Simulation summary

We ran hybrid DFT (HSE06) on HfAg [P4/nmm] and found that its theoretical band gap is 0.00 eV.
When Sb-site Pb in L21 MgNi2Sb (1/8 substitution) is calculated with DFT (r2SCAN), the lattice constant a is 6.126 Å, the mean distance from the doped site to its 8 nearest neighbours is 2.738 Å and the change in volume per atom is 0.758 %.